Calculated properties

tetragonal Ag1 F1 Sr1 Te1(100) surface (space group #129), 8.6-Å-thick slab
functional: DFT-LDA
IP: 3.32 eV

Be3ZnCd2Se3Te3 (space group P31m), (10-10) surface, 12.2 Å film
functional: HSE06 hybrid DFT
IP: 5.95 eV

monoclinic ordered Sn0.2Ge0.4Si0.4(001) surface (space group #12), H-terminated 11.0 Å slab
functional: HSE03
IP: 4.75 eV

trigonal F6 Na2 Th1(10-10) surface (space group #150), 10.4-Å-thick slab
functional: HSE06 hybrid DFT
IP: 9.45 eV